Q: What does G0W0@ωB97X-D3(BJ)//ωB97X-D3(BJ) give for gaseous GeCl3(OH) (name: trichloro(hydroxy)germane)?
A: The E_B of occupied level 7 (numbered from the HOMO, degenerate levels grouped) is 14.9 eV, the E_B of occupied level 8 (numbered from the HOMO, degenerate levels grouped) is 15.0 eV, the E_B of occupied level 9 (numbered from the HOMO, degenerate levels grouped) is 17.0 eV and the E_B of occupied level 10 (numbered from the HOMO, degenerate levels grouped) is 19.4 eV.

Q: What does RPBE on rescaled r2SCAN geometries give for bromine trapped by the carbon vacancy in tantalum monocarbide in Fm-3m (Br coordinated by 6 Ta and 12 C, vacancy formation energy included, Br referenced to Br2 gas and removed C to elemental C) (remark: not checked against measurements)?
A: The solution energy without ZPE correction is 5.78 eV and the solution energy including r2SCAN zero-point energy is 5.82 eV.

Q: What does HSE06 give for Sn on In's site next to interstitial O in bixbyite In2O3 in Ia-3 (charge 0, spin 1/2, on the In site with 6 O at a mean 2.19 Å, about C1 symmetry, nucleus: In with 6 O at 2.09 to 2.21 Å, 3.84 Å from the atom with the most spin) (remark: this charge is never the stable one)?
A: The e²Qq/h of ¹¹⁵In is 148 MHz, the asymmetry parameter η is 0.79, the Voronoi spin population of the atom is 0.002 electrons, the integrated s spin density inside the atomic PAW sphere is -0.001 electrons and the integrated d spin density inside the atomic PAW sphere is 0.003 electrons.

Task: estimate the HSE06 on r2SCAN+rVV10 geometries result for Sr,Mo co-doped antipolar orthorhombic Pbca ZrO2 with 6.25% Sr and 6.25% Mo on the cation sites (zero pressure, one Zr28Sr2Mo2O64 SQS) (remark: not checked against measurements).
Answer: E − E_Pca2_1 1.2 meV per formula unit

Task: estimate the optB88-vdW//rev-vdW-DF2 result for TiF4 adsorbed on a silicon-terminated C54 TiSi2(111) surface already carrying 3.7 N(CH3)2 per square nanometer (supercell area of 1.36 nm²) (remark: the same calculation in rev-vdW-DF2 missed its lab check on clean surfaces).
Answer: energy of adsorption (negative = exothermic) -0.51 eV and change in adsorption energy relative to the clean surface (positive = weaker binding) -0.20 eV

Task: estimate the LDA result for perovskite-type SrTiO3 in which lead replaces 6 of the strontium atoms in 8 formula units (single quasirandom supercell, fully relaxed at zero pressure, P4mm phase, pseudocubic lattice parameters a ≤ b ≤ c) (remark: the same calculation in r2SCAN+rVV10 missed its lab check; the cell is polar, so this may be a frozen ferroelectric's response; omits the quantum motion that keeps real SrTiO3 non-polar).
Answer: soft phonon frequency for polarization along a 53 1/cm, ω_soft (E ∥ b) 53 1/cm, soft TO mode frequency for E ∥ c 96 1/cm, soft-mode share of the a-axis lattice permittivity 0.23, relative contribution of the soft mode to the lattice dielectric constant along b 0.23 and soft-mode dielectric strength normalised to the sum over all polar phonons (E ∥ c) 0.12

Q: What does HSE06 give for the Mg–Mg complex (MgSi–MgSi) in 4H-carborundum (4H polytype, charge +1, spin 5/2, on the hexagonal site of Si and the quasi-cubic site of Si, about Cs symmetry, nucleus: C with 3 Si at 1.84 to 1.86 Å and 1 Mg at 2.11 Å, 3.46 Å from the atom with the most spin, mean of 2 alike)?
A: The A(¹³C) principal value (smallest in magnitude) is -0.65 MHz, the principal ¹³C hyperfine coupling constant of intermediate magnitude is -1.12 MHz, the A(¹³C) principal value (largest in magnitude) is 25.2 MHz and the core polarisation term of the ¹³C isotropic HFCC is -10.4 MHz.

Q: What does r2SCAN give for a Zn atom (bonded to 4 O; 3.85 Å from the defect) at interstitial H (charge -1; as H on metal; nearest metals Zn at 1.6 Å, In at 1.9 Å, Ga at 2.5 Å, Ga at 3.0 Å and Ga at 3.4 Å) in amorphous 1:1:2 indium-gallium-zinc oxide (remark: such values missed their lab check; a learned potential made the glass; usually not the lowest form at this charge; includes a lasting rearrangement of the glass)?
A: The ⁶⁷Zn NMR quadrupolar coupling parameter C_Q is 21.3 MHz and the electric field gradient asymmetry parameter is 0.84.

Q: What does r2SCAN+rVV10 give for germanium-doped wurtzite Zn0.67Mg0.33O (4.17% of the cation sites) with 4.17% compensating cation vacancies (zero pressure, one Zn28Mg16Ge2O48 SQS)?
A: The effective coordination number of zinc is 3.9, the d_mean(Zn), bond length is 1.968 angstrom, the effective coordination number of magnesium is 4.0, the d_mean(Mg), bond length is 1.962 angstrom, the effective coordination number of germanium is 3.9 and the d_mean(Ge), bond length is 1.772 angstrom.

Q: What does TASK on r2SCAN geometries give for GaP (F-43m) at 6.25% Se occupancy of the P site (1.5×10²¹ Se atoms per cm³) (periodic charge-neutral doping, pristine r2SCAN lattice constants, SOC not included) (remark: not checked against measurements)?
A: The band velocity renormalization v/v_undoped at the Fermi surface (corrected for Brillouin-zone folding) is 1.01, the unfolded spectral weight at the Fermi level is 91 %, the proportion of the band's wavefunction weight on Se sites at E = E_F is 4.1 % and the projected weight of the undoped band on the atom to be replaced, at the Fermi surface is 2.5 %.

Q: What does r2SCAN+rVV10 give for a Cr-on-Ga substitution (CrGa) in ordered Ga0.5Al0.5Sb in P-4m2 (atomically ordered alloy)?
A: The Bader charge of the Cr atom in charge state 0 is 0.79 e, the Bader charge of the Cr atom in charge state -1 is 0.73 e and the Bader charge of the Cr atom in charge state -2 is 0.60 e.

Q: What does DD-PBE0 on HSE06 geometries give for the Ta–Y complex (TaZr–YZr) in baddeleyite (zirconium oxide) (charge -1, spin 1/2, about C1 symmetry, nucleus: Zr with 7 O at 2.01 to 2.31 Å, 3.93 Å from the atom with the most spin)?
A: The Voronoi spin population of the atom is 0.026 electrons.

Q: What does HISS give for SiO2/Si(110) interface with a nearby oxygen vacancy (5.1 Å from interface 1 in a-SiO2, coordinated by 2 Si) (remark: one site in one model; shallow levels aren't counted)?
A: The stable charge q for E_V ≤ E_F ≤ E_C of Si is 0.00 e.

Q: What does transition-state theory on RPBE//r2SCAN+rVV10 give for the reaction GeH3* → GeH* + H2(g) (elimination from an adsorbed fragment; the group's H leaves with one of its own H atoms) at two bonded surface atoms (Ge-GeH3 and Ge-H) on Ge(110) with H termination away from the reaction site (1.36 nm² supercell) (remark: not checked against measurements; a higher saddle may lie on the way; a lower path may exist; the surface rearranged as it relaxed)?
A: The log10 of the rate constant in s⁻¹ at 300 °C is 0.0, the log10 of the rate constant in s⁻¹ at 400 °C is 2.0 and the log10 of the rate constant in s⁻¹ at 500 °C is 3.5.

Task: estimate the r2SCAN+rVV10 result for the band of the rock of CH3 bonded to Si (the lower in wavenumber of 2 such; one mode per cell) at the reacting site after the step O-H* + SiMe2(NMe2)2 → O-SiMe2(NMe2)* + HNMe2 on α-cristobalite SiO2(101) surface with 4.9 single silanol groups per nm² (1.6 nm² surface cell) (remark: not checked against measurements; the product may have lower forms).
Answer: per-cell infrared absorption intensity for light polarized normal to the surface 1.6 km/mol

Q: What does CCSD(T)//ωB97X-D3(BJ) give for the gas-phase dissociation Sc(NHMe)3 → Sc(NHMe)2 + NHMe (remark: not checked against measurements)?
A: The 0 K bond dissociation energy is 4.09 eV.

Task: estimate the PBE0-D3(BJ)/SMD//B3LYP-D4 with 12 explicit outer waters result for the aqueous equilibrium [Ca(C2H4NO2)(H2O)5]⁺ + H2O ⇌ [Ca(C2H4NO2)(OH)(H2O)5] + H⁺ (ligand, in any protonation state: glycinate) (remark: the same calculation in ωB97M-V/SMD missed its lab check; the method's mean absolute error on like measurements is 2.2 log units).
Answer: pK_a at 25 °C 11.8

Task: estimate the LAK on r2SCAN geometries result for a Zn atom (neighbours O at 1.87, 1.91 and 2.03 Å; nearest metal Zn at 3.13 Å; 2.4 Å from the defect) at interstitial H (charge +1; as a hydroxyl; nearest metals Zn at 2.4 Å, In at 2.6 Å, Zn at 2.8 Å, Ga at 3.2 Å and Ga at 3.4 Å) in amorphous 3:2:1 indium-gallium-zinc oxide (remark: such values missed their lab check; a learned potential made the glass).
Answer: ⁶⁷Zn NMR quadrupolar coupling parameter C_Q 47.7 MHz and electric field gradient asymmetry parameter 0.65

Task: estimate the LAK on r2SCAN geometries result for an In atom (bonded to 6 O; 3.84 Å from the defect) at an O vacancy holding one H (charge -1; as H on metal; the missing O was bonded to 2 In and 1 Ga; nearest metals Ga at 1.9 Å, In at 2.3 Å, In at 2.5 Å, In at 3.6 Å and Ga at 3.7 Å) in amorphous In-Ga oxide (In:Ga = 1:1) (remark: such values missed their lab check, which had only other elements; a learned potential made the glass; it may ionize in a larger cell; metals trap two of the electrons, and in HSE06 such forms are almost never as stable as charge +1).
Answer: ¹¹⁵In quadrupolar coupling constant C_Q -241 MHz

Q: What does r2SCAN give for V-doped Σ3 (111)[1-10] symmetric tilt grain boundary in bcc Mo (lowest-energy site, one solute atom per 0.69 nm²)?
A: The nearest Mo neighbor distance of the V solute is 2.39 angstrom, the V solute charge from Bader analysis is 0.53 e, the on-site moment of the V solute by Hirshfeld population analysis is 0.00 μ_B and the atomic volume of the V solute (Voronoi) is 14.7 Å³.

Task: estimate the binary-encounter-Bethe (BEB) theory on G0W0 levels//ωB97X-D3(BJ) result for gaseous SeHI (name: hydridoiodoselenium) (remark: not checked against measurements).
Answer: electron-impact TICS at 70 eV 10.3 Å², electron-impact TICS at 100 eV 9.39 Å², electron-impact TICS at 200 eV 6.76 Å², electron-impact TICS at 500 eV 3.68 Å² and electron-impact TICS at 1000 eV 2.16 Å²

Task: estimate the ωB97M-V//ωB97X-D3(BJ) result for the protolytic elimination of HBr from SiBr3NH2 + NH3 to form SiBr2(NH2)2 in the gas phase.
Answer: ΔH_rxn at 298 K 6.1 kJ mol⁻¹, Δ_rG(100 °C, 1 bar) 9.1 kJ mol⁻¹, Δ_rG(200 °C, 1 bar) 9.4 kJ mol⁻¹, Δ_rG(300 °C, 1 bar) 9.4 kJ mol⁻¹ and Δ_rG(400 °C, 1 bar) 9.2 kJ mol⁻¹

Q: What does harmonic transition-state theory on r2SCAN+rVV10//rev-vdW-DF2 give for Cl elimination from adsorbed NiCl2 to adsorbed NiCl on Si-terminated NiSi2(111) already carrying 8.7 Cl/nm² (supercell area of 1.15 nm²) (remark: the same calculation in rev-vdW-DF2 missed its lab check on clean surfaces' barriers; the saddle has no imaginary mode on a rigid slab; the surface itself rearranges; any barrier to entering the layer is left out)?
A: The base-10 logarithm of the reaction probability per incident gas molecule at 300 °C, if not blocked by the layer is -7.6.

Q: What does a collision-limit estimate on CCSD(T)//PBE0-D3(BJ) give for the gas-phase reaction Y(OAc)3 → Y(OAc)2 + OAc (remark: not checked against measurements; the program warned about an electronic state)?
A: The log10 of an upper bound on the high-pressure rate constant in s⁻¹ at 200 °C is -47.3, the log10 of an upper bound on the high-pressure rate constant in s⁻¹ at 300 °C is -35.6 and the log10 of an upper bound on the high-pressure rate constant in s⁻¹ at 400 °C is -27.4.

Q: What does ωB97M-V/SMD//B3LYP-D4 give for the aqueous cleavage of the Zn-O bond of Zn(OH)(H2O)2-OZn(OH)(H2O)2 (a cluster model of an oxide of In, Ga, Zn or Sn, such as IGZO or ITO) by HF with H3O⁺ (3 additional explicit water molecules, 1 M preassociated etchant, incoming ligand binds to the metal first) (remark: this method missed its lab check; includes the metal's uptake of water; the metal may hold too few waters; forms with a further bridge, which can be much lower, were left out)?
A: The G_rel of the reactant complex (RC) at 25 °C, with the infinitely separated reactants set to zero is -110.4 kJ mol⁻¹, the ΔG(separated reactants → intermediate) at 25 °C, with the bond still intact and a new ligand other than water on the metal is -114.6 kJ mol⁻¹, the ΔG of TS2 vs. separated reactants (Zn–O cleavage, 25 °C) is -80.8 kJ mol⁻¹ and the Gibbs free energy change from the separated reactants to the product complex at 25 °C is -101.3 kJ mol⁻¹.

Task: estimate the r2SCAN result for an O atom (bonded to 2 In and 1 Ga; 3.22 Å from the defect) at an O vacancy with one H 2.5 Å away (charge -1; as H on metal; the missing O was bonded to 3 In and 1 Ga; the metals nearest to the vacant site are Ga at 1.6 Å, In at 2.1 Å, In at 2.2 Å, In at 2.4 Å and In at 3.6 Å) in amorphous 10:1:1 indium-gallium-zinc oxide (remark: not checked against measurements; a learned potential made the glass; the structure isn't a minimum in HSE06; metals trap two of the electrons, and in HSE06 such forms are almost never as stable as charge +1; without the cell's charged background, about 0.2 eV higher per unit of positive charge; with the core hole its sign may differ).
Answer: O 1s binding energy shift in the initial-state approximation, relative to the O mean in the pristine film -0.26 eV and initial-state chemical shift of the O 1s XPS binding energy from the same atom's defect-free value -0.09 eV

Q: What does rev-vdW-DF2 give for the bilayer of one GaSe-type AlTe layer on one polar α-In2Se3-type In2S3 layer (GaSe-structured AlTe on the sixfold side of the polar layer, 1×1 on 1×1 cells, polar layer strained to fit, its dipole pointing away from AlTe) (remark: not checked against measurements; rough, as the gap is nearly or fully closed)?
A: The valence band edge of GaSe-type AlTe relative to the vacuum below the polar layer is -4.868 eV and the conduction band edge of GaSe-type AlTe relative to the vacuum below the polar layer is -3.095 eV.

Q: What does r2SCAN ΔSCF on r2SCAN+rVV10 geometries give for a surface O atom (bonded to H and Al, and to Al of the adsorbate; 0.2 Å above the adsorbate-free surface's top heavy atom) beside the adsorbed product of the step O-AlMeCl* + O3 → O-AlCl(CH2-OOOH)* (earlier: AlMe2Cl monomer binds at O-H and loses Me as CH4) on hydroxylated α-Al2O3(0001), with 15.3 bridging OH per nm² (coverage 0.73 per nm²) (remark: its lab check passed, but had no case like this; the product may have lower forms)?
A: The binding energy E_b of the oxygen 1s level with respect to the vacuum level of the surface without adsorbates (calibrated to one measured line) is 536.71 eV, the O 1s CLS relative to the substrate component is 2.47 eV, the ΔBE_initial(O 1s) vs. substrate peak is 1.86 eV and the final-state contribution to the O 1s core-level shift relative to the substrate peak is 0.61 eV.

Q: What does r2SCAN+rVV10 give for a monolayer of AlInTe3 adopting the α-In2Se3 structure, layer sequence Te–In–Te–Al–Te from top to bottom (reversed form (fourfold metal above) on the polar form's lattice, polar form being the one with its fourfold metal below) (remark: not checked against measurements)?
A: The calculated energy gap is 1.30 eV.

Q: What does HSE06 ΔSCF on r2SCAN geometries give for an O atom (neighbours Zn at 1.94 Å (which has 3 O), Zn at 1.97 Å (3 O), Zn at 2.01 Å (4 O), Zn at 2.06 Å (4 O); 3.24 Å from the defect) at an O vacancy (charge 0; the missing O was bonded to 2 In and 2 Zn; nearest metals In at 1.3 Å, Zn at 2.1 Å, In at 2.4 Å, Zn at 3.1 Å and Zn at 3.1 Å) in amorphous 2:1:3 indium-gallium-zinc oxide (remark: not checked against measurements; a learned potential made the glass)?
A: The O 1s XPS binding energy shift vs. the mean over O atoms in the defect-free film is 0.42 eV.

Q: What does r2SCAN-D4//ωB97X-D3(BJ) give for the gas-phase insertion TiCl4 + SiHCl → Ti(SiHCl2)Cl3 (remark: the same calculation in ωB97M-V missed its lab check on transition metals' reaction enthalpies)?
A: The ΔH_rxn at 298 K is -127.7 kJ mol⁻¹.

Q: What does ωB97M-V/SMD//B3LYP-D4 give for the intermediate in the aqueous cleavage of the Si-H bond of Si(SiH3)2(OH)-H (a cluster model of silicon) by HF with H3O⁺ (3 further explicit waters, etchant at 1 mol/L, its parts already together, associative path; at this point: adduct)?
A: The Wiberg index of the scissile Si–H bond to the leaving group is 0.93, the IAO-derived charge of the silicon center is 0.69 e, the net atomic charge of the leaving H from IAO population analysis is -0.13 e and the WBI(Si–F, new bond) is 0.48.